Ni6In2C (space group #225) by r²SCAN => atomic volume 11.8 Å3/atom